Calculated properties

1. AlN, +1.6% biaxial strain parallel to (10-10), zero out-of-plane strain: DFT (PBEsol) energy relative to the unstrained cell 7.548 meV/atom, mean in-plane stress, positive in tension 7.181 GPa
2. In6PNAs4 (space group Pmm2, orthorhombic), (001) in-plane biaxial strain of +2.4%: GFN1-xTB (tight binding) energy relative to the unstrained cell 4.955 meV/atom, mean in-plane stress, positive in tension 1.306 GPa
3. GaAlP2 (space group P3m1), +0.75% uniaxial strain along [11-20]: GFN1-xTB (tight binding) energy relative to the unstrained cell 0.375 meV/atom, uniaxial stress, positive in tension 0.742 GPa
4. ZrHf2Se4Te2 (space group C2/m, monoclinic), (100) in-plane biaxial strain of +4.5%: rVV10 energy relative to the unstrained cell 21.45 meV/atom, mean in-plane stress, positive in tension 2.537 GPa
5. CoNiGeSi (space group Pmm2), +1.2% biaxial strain in the (010) plane: PET-OMat-S (machine-learned potential) (remark: doubtful: it relaxed to a cell whose proportions differ from the given one's by over 8%) energy relative to the unstrained cell 1.287 meV/atom, mean in-plane stress, positive in tension 1.461 GPa
6. MoWZr2N4 (space group Cm, monoclinic), (001) in-plane biaxial strain of +1%: PET-OMAD-S (machine-learned potential) energy relative to the unstrained cell 3.821 meV/atom, mean in-plane stress, positive in tension 5.482 GPa
7. SnSi4C5 (space group P3m1, trigonal), (11-20) in-plane biaxial strain of +1.5%: GFN1-xTB (tight binding) energy relative to the unstrained cell 7.028 meV/atom, mean in-plane stress, positive in tension 6.324 GPa
8. Sn2GeSe3 (space group P-3m1), -1.5% biaxial strain in the (10-10) plane: DFT (PBE) energy relative to the unstrained cell 3.629 meV/atom, mean in-plane stress, positive in tension -1.496 GPa
9. Cd2Ba3As4 (space group C2/m, monoclinic), (100) in-plane biaxial strain of +1%: CHGNet 0.3.0+D3(BJ) (machine-learned potential) energy relative to the unstrained cell 0.687 meV/atom, mean in-plane stress, positive in tension 0.361 GPa
10. InAlP2 (space group R3m), +1.2% uniaxial strain along [11-20]: SevenNet-l3i5 (machine-learned potential) energy relative to the unstrained cell 0.988 meV/atom, uniaxial stress, positive in tension 1.130 GPa
11. AlGaO3 (space group Cm, monoclinic), (001) in-plane biaxial strain of +0.75%: DFT (PBEsol) energy relative to the unstrained cell 1.239 meV/atom, mean in-plane stress, positive in tension 2.632 GPa
12. Ga3AlInSb5 (space group Pm, monoclinic), +1% uniaxial deformation along [001]: DFT (PBEsol) energy relative to the unstrained cell 0.725 meV/atom, uniaxial stress, positive in tension 0.828 GPa